DFT results

HSE predicts that AuScSe2 (space group P3m1) (remark: doubtful: it includes the strain energy of another functional's geometry) has a formation energy per atom of -1.10 eV atom⁻¹.